Calculated properties

Calculations on B on Si's site next to interstitial C in 4H-SiC (P63mc) (4H polytype, charge 0, spin 1/2, on the hexagonal site of Si, about Cs symmetry, nucleus: C with 4 Si at 1.87 to 1.89 Å, 4.29 Å from the atom with the most spin, mean of 2 alike) with HSE06 yield an isotropic ¹³C hyperfine coupling a of 11.1 MHz, an axial ¹³C hyperfine coupling b (A∥ = a + 2b) of 1.21 MHz, a net spin on the atom (in its Voronoi cell) of 0.012 electrons, a net s spin on the atom (in its PAW sphere) of 0.002 electrons and a net p spin on the atom (in its PAW sphere) of 0.005 electrons.